MoSiC2 (P3m1, No. 156), at a pressure of 8 GPa
functional: PET-OMAD-S (machine-learned potential)
atomic volume: 11 A^3/atom